Formula & Symmetry & System & Functional & Remark & Result \\
\hline
dissociative attachment of a free electron to SeOBr (gas phase, products SeO⁻ and Br) & - & - & r2SCAN-D4//ωB97X-D3(BJ) & not checked against measurements & thermochemical threshold energy at 0 K 0.63 eV \\
NH adsorbed on bare RuAl(110) & - & coverage 1.00 per nm², intact & r2SCAN+rVV10 & - & shortest bond from adsorbate N to surface Ru 2.02 Å; shortest bond from adsorbate N to surface Al 1.87 Å; largest change in N-H bond length on adsorption -0.024 Å \\
TaN(001)/amorphous HfO2/TaN(001) with an excess of 4.8 O atoms nm⁻² & - & Hf atom (bonded to 5 O at 2.02 to 2.56 Å and 1 N at 2.29 Å; 2.6 Å into the amorphous HfO2 from the electrode's outer plane) in a stack & r2SCAN ΔSCF & atoms' shifts narrowly missed their lab check; one small model of the interface; the stack has a lower, rebuilt form; a final state screened by an electron from the metal, up to 1 eV under the poorly screened one; the oxide's binding energies are probably too high & difference of the Hf 4f binding energy from that of gaseous HfF4 (the solid's counted from the Fermi level, and the gas's from the vacuum level) -8.19 eV \\
amorphous InGaZnO4 & - & O atom (bonded to 1 In, 1 Ga and 1 Zn; to 1 In, 1 Ga and 2 Zn without the defect; 3.29 Å from the defect) at interstitial H (charge +1; as a hydroxyl; nearest metals Ga at 2.4 Å, Zn at 2.4 Å, Zn at 2.5 Å, Zn at 2.8 Å and Ga at 2.9 Å) & LAK on r2SCAN geometries & such values missed their lab check; a learned potential made the glass & quadrupole coupling C_Q of ¹⁷O 5.01 MHz \\
hydroxylated monoclinic HfO2(-111), with 2.3 terminal OH and 2.3 bridging OH per nm² & - & reaction O-H* + HfCp2Me2 → O-Hf(C5H5)2Me* + CH4 (first ligand exchange), 1.31 nm² cell & RPBE//r2SCAN+rVV10 & not checked against measurements & adsorption energy before reaction (negative if bound) 0.52 eV; reaction energy (from the separated reactants to the separated products) -1.18 eV; reaction energy (from the separated reactants to the separated products, at the best site found) -1.31 eV; reaction energy (from the separated reactants to the adsorbed products, before desorption) -0.91 eV; desorption energy of the gaseous product -0.27 eV \\
clean TiN(100) surface & - & Mo(C6H6)2 adsorbed, 1.16 nm² cell & transition-state theory on rev-vdW-DF2//r2SCAN+rVV10 & not checked against measurements; a structure isn't fully relaxed & Arrhenius activation energy of molecular desorption (250 °C) 0.62 eV; log10 of the rate constant of molecular desorption in s⁻¹ (150 °C) 8.7; log10 of the rate constant of molecular desorption in s⁻¹ (250 °C) 10.1; log10 of the rate constant of molecular desorption in s⁻¹ (350 °C) 11.0; log10 of the rate constant of molecular desorption in s⁻¹ (450 °C) 11.7 \\
Rh & Fm-3m, No. 225 & random distribution of Si on the Rh sublattice, 5.8 per 100 lattice sites & r2SCAN on PBEsol geometries & - & rough share of the projected density of states at the Fermi level (on Rh) 100 %; rough share of the projected density of states at the Fermi level (on Si) 0.0 % \\
HfZrO4 & Pc, No. 7 & substitutional Cu on the Hf site (Cu_Hf), polar orthorhombic phase, Hf and Zr in alternate (001) planes, charge -3, atom: Zr with 7 O at 2.06 to 2.28 Å, 3.2 Å from the defect & r2SCAN ΔSCF & such values missed their lab check, which had only other elements & core-level Zr 3d binding-energy shift (relative to the perfect crystal) -0.79 eV; initial-state part of the Zr 3d shift (relative to the perfect crystal) -0.63 eV; final-state (screening) part of the Zr 3d shift (relative to the perfect crystal) -0.16 eV \\
Si3H8 adsorbed on Si-terminated C54-TiSi2(111) precovered with 10.3 Cl per nm² & - & 1.36 nm² cell & rev-vdW-DF2 & this method missed its lab check on clean surfaces; the surface itself rearranges; the layer rearranges into a lower form than its reference; an adsorbed state may be short-lived; it may split as it lands; the layer has a lower arrangement that the search missed; may include a further rebuilding of the surface & adsorption energy (negative if bound) -0.36 eV \\
amorphous mixed oxide of indium, gallium and zinc in the atomic proportions 3:2:1 & - & O atom (bonded to 2 In and 1 Zn at 1.96 to 2.07 Å), defect-free, quenched sample 2 & r2SCAN meta-GGA & such values missed their lab check; a learned potential made the glass & quadrupole coupling C_Q of ¹⁷O 5.07 MHz; field-gradient asymmetry η 0.63 \\
pair of neutral As and La atoms in vacuum & - & lowest electronic state found, relative to the separate atoms & scalar-relativistic PBE0 & not checked against measurements & interaction energy (2.2 Å apart) -2.713 eV \\
4H-SiC & - & F interstitial adjacent to substitutional B on the C site (F_i–B_C), 4H polytype, charge +1, spin 1/2, on the quasi-cubic site of C, about Cs symmetry & HSE06 hybrid DFT & - & net spin on all the B atoms 0.38 electrons; net spin on all the C atoms 0.34 electrons; net spin on all the F atoms 0.05 electrons; net spin on all the Si atoms 0.24 electrons \\
pristine molybdenum (110) substrate & - & C atom (in CF; bonded to F, and to 4 Mo of the surface) of reacted CF2 (split into CF (on Mo) and F (on Mo)), coverage 0.89 per nm² & r2SCAN ΔSCF on r2SCAN+rVV10 geometries & its lab check passed, but had no case like this; other products may be lower & core-level C 1s binding energy (from the Fermi level, calibrated to one measured line) 284.34 eV \\
clean Si(001)-2×1 & - & reaction SiH2Cl2(g) → SiHCl2* + H* (dissociative adsorption) at the two atoms of one dimer (bare Ge and bare Ge), 2.36 nm² cell & transition-state theory on r2SCAN+rVV10 & this method missed its lab check on barriers & log10 of the rate of crossing the barrier in s⁻¹ (from the gas at 1 Torr, per free site, 400 °C) 0.4; log10 of the rate of crossing the barrier in s⁻¹ (from the gas at 1 Torr, per free site, 600 °C) 0.6; log10 of the rate of crossing the barrier in s⁻¹ (from the gas at 1 Torr, per free site, 800 °C) 0.8; log10 of the rate of crossing the barrier in s⁻¹ (from the gas at 1 Torr, per free site, 1000 °C) 1.0; log10 of the rate constant of crossing the barrier in s⁻¹ (from the adsorbed state, 400 °C) 8.3; log10 of the rate constant of crossing the barrier in s⁻¹ (from the adsorbed state, 600 °C) 9.1 \\
surface reaction Ir(CF3C(O)CC(CF3)O)_ads → Ir_ads + CF3C(O)CC(CF3)O_ads on Ir(211) & - & - & harmonic transition-state theory on rev-vdW-DF2 & this method missed its lab check on barriers; the barrier may be too low, as DFT didn't follow the whole path & log10 of the forward rate constant in s⁻¹ (200 °C) 3.2; log10 of the forward rate constant in s⁻¹ (300 °C) 4.9; log10 of the forward rate constant in s⁻¹ (400 °C) 6.1; log10 of the backward rate constant in s⁻¹ (300 °C, per site at unit coverages) 4.7 \\
gas-phase reaction GeH3F → GeH2 + HF & - & - & ωB97M-V//PBE0-D3(BJ) & not checked against measurements & reaction enthalpy at 298 K 194.2 kJ/mol; Gibbs energy of reaction at 298 K and 1 bar 152 kJ/mol; Gibbs energy of reaction at 500 K and 1 bar 123 kJ/mol; Gibbs energy of reaction at 700 K and 1 bar 94 kJ/mol \\
Pca21-phase ZrO2 doped with 6.25% La and 6.25% Al (cation-site basis) and containing 3.12% compensating O vacancies (O-site basis) & - & stress-free, one quasi-random Zr28La2Al2O62 cell, uniform polarization reversal with the polar and spacer layers swapping roles & r2SCAN+rVV10 & the polar phase is strongly distorted; includes an atom's hop to another site & volume per cation site (at the transition state) 34.29 Å³; computed band gap (at the transition state) 4.05 eV \\
Si-C hydrolysis step in acidic wet etching of low-k OSG (modeled by the SiF3-CH3 cluster) with aqueous H3O⁺ & - & no further explicit waters, etchant at 1 mol/L, direct path with no adduct & r2SCAN-D4/SMD//B3LYP-D4 & this method missed its lab check; with so few waters the separated reactants lie too high, so the etchant seems too reactive & Gibbs energy of the reactant complex relative to the separated reactants (25 °C) 25.4 kJ/mol; Gibbs energy of the transition state relative to the separated reactants (Si-O forms, Si-C breaks and H transfer, 25 °C) 175.7 kJ/mol; Gibbs energy of the product complex relative to the separated reactants (25 °C) 39.2 kJ/mol \\
(101) face of alpha-cristobalite SiO2 carrying 4.9 hydroxyls per square nanometre as single silanols & - & Ru atom (in HRu; bonded to H, and to 3 O of the surface) of the adsorbed product of the step O-Ru(C5H5)* + H2 → O-RuH* + CpH (earlier: RuCp2 binds at O-H and loses Cp as CpH), coverage 0.61 per nm² & r2SCAN on r2SCAN+rVV10 geometries & the product may have lower forms & Bader charge of Ru (ground state) 0.77 e; Bader charge of Ru (with the core hole, counting its charge) 0.83 e; local spin moment of Ru (ground state) 1.79 μB; local spin moment of Ru (with the core hole) 1.42 μB; adsorbate's gain of Bader electrons with the core hole (which overstates the charge transfer) 0.63 \\
amorphous Si3N4 with surface densities of 4.3 NH2 and 4.3 NH per nm² & - & reaction [CH3O3S]* + MoO2Cl2 → Cl* + [CH3O3S]MoO2Cl at a full inhibitor layer of methanesulfonic acid (bound by MeSO3H + NH2* → CH3SO3* + NH3; 3.4 per nm²), less one molecule per cell,, 1.16 nm² cell, gas at 10 Pa & transition-state theory on optB88-vdW//r2SCAN+rVV10 & not checked against measurements; its edge-sharing tetrahedra may be unusually reactive; one patch of a glass that a learned potential made; the slab has a lower form; with estimated vibrations & log10 of the rate constant of the reaction from the adsorbed state in s⁻¹ (400 °C) -5.1 \\
Si(111), with one H on each top Si atom & - & etch step (*Si)GeHF2 → *SiF + GeHF(g) (GeHF leaving), 1.15 nm² cell & ωB97M-V//r2SCAN+rVV10 & r2SCAN+rVV10 missed its lab check on barriers & activation barrier 1.32 eV \\
pristine ruthenium (0001) substrate & - & surface Ru atom (bonded to 9 Ru, and to Cl of the adsorbate; level with the adsorbate-free surface's top heavy atom; one of 4 alike) beside reacted SiCl4 (split into Cl3Si (on Ru) and Cl (on Ru)), coverage 0.99 per nm² & r2SCAN on r2SCAN+rVV10 geometries & other products may be lower & Bader charge of Ru (ground state) 0.08 e; Bader charge of Ru (with the core hole, counting its charge) -0.20 e \\
an isolated pair of neutral He and Ni atoms & - & lowest electronic state found, relative to the separate atoms & scalar-relativistic CCSD(T) & not checked against measurements & interaction energy (0.6 Å apart) 66.08 eV; interaction energy (0.7 Å apart) 38.45 eV; interaction energy (0.8 Å apart) 22.38 eV; interaction energy (0.9 Å apart) 12.91 eV; interaction energy (1 Å apart) 7.421 eV; interaction energy (1.1 Å apart) 4.334 eV \\
PbZrO3 & Pbam & Be on Pb's site, on the 4g site with 4 O neighbours at a mean 2.50 Å & r2SCAN with HSE06 band edges & a lower state may be missing; may be too deep; such peaks were too low in GaN & emission peak if radiative (hole capture at charge -2) 2.56 eV \\
amorphous In2O3 & - & O atom (bonded to 3 In; 2.02 Å from the defect) at an O vacancy holding two H (charge +2; as one H on metal and a hydroxyl; the missing O was bonded to 4 In; nearest metals In at 2.0 Å, In at 2.1 Å, In at 2.7 Å, In at 2.8 Å and In at 3.8 Å) & HSE06 on r2SCAN geometries & such values missed their lab check; a learned potential made the glass & quadrupole coupling C_Q of ¹⁷O 5.12 MHz \\
nitrided SiO2 on Si0.75Ge0.25(110) strained to Si & - & mean line of the regular Si atoms inside the Si0.75Ge0.25 in a stack & PBEsol ΔSCF on HSE06 geometries & one small model of the interface & core-level Si 2p binding energy (from the valence band maximum of Si0.75Ge0.25, calibrated to one measured line) 99.80 eV \\
the Os2Al3-type Ru2Al3(110) / 8 O atoms per nm² / Os2Al3-type Ru2Al3(110) junction & - & listed from the bottom up, close-packed rows parallel & r2SCAN meta-GGA & an idealized interface; a lower structure may exist & mean Bader charge of the interlayer's O atoms -1.78 e; shortest O-Al distance 1.80 Å; shortest O-Ru distance 2.30 Å \\
monoclinic β-Ga2O3 (C2/m) with 8.33% of the Ga atoms replaced by Ce (3.2×10²¹ cm⁻³) & - & periodic array of neutral dopants, site beside 6 O, at the undoped r2SCAN lattice, no spin-orbit coupling & r2SCAN meta-GGA & not checked against measurements; dopant states pin the Fermi level, so the carrier count is an estimate & share of the conduction band edge on Ce 2.0 %; spin splitting of the conduction band edge (minority minus majority) 0.015 eV \\
Ta on Hf's site in free-standing monolayer 1T-HfS2 & - & - & r2SCAN+rVV10 & not checked against measurements & formation energy when neutral (from bcc Ta and hcp Hf) 2.43 eV \\
gaseous pentamethylcyclopentadiene (C5Me5H) & - & C atom (bonded to 3 H and C; C-C 1.53 Å), isolated molecule & RPBE ΔSCF on r2SCAN+rVV10 geometries & - & core-level C 1s binding energy (from the vacuum level, calibrated to one measured line) 290.22 eV; core-level C 1s binding-energy shift (relative to C bonded to 4 H in gaseous CH4) -0.62 eV \\
clean TiC(100) surface & - & butanethiol adsorbed, 1.21 nm² cell & r2SCAN+rVV10 & - & shortest distance from the molecule's S to the surface's Ti 2.70 Å; net Bader charge of the adsorbed molecule -0.02 e \\
amorphous mixed oxide of indium, gallium and zinc in the atomic proportions 2:1:3 & - & O atom (bonded to 2 In, 1 Ga and 1 Zn; 2.85 Å from the defect) at interstitial H (charge -1; as a hydroxyl; nearest metals Zn at 2.5 Å, Zn at 2.5 Å, Zn at 2.6 Å, In at 2.7 Å and In at 2.7 Å) & r2SCAN meta-GGA & not checked against measurements; a learned potential made the glass; metals trap two of the electrons, and in HSE06 such forms are almost never as stable as charge +1; includes a lasting rearrangement of the glass; without the cell's charged background, about 0.2 eV higher per unit of positive charge; with the core hole its sign may differ & initial-state O 1s binding-energy shift (relative to its element's mean in the defect-free film) -0.26 eV; initial-state O 1s binding-energy shift (relative to the same atom without the defect) 0.00 eV \\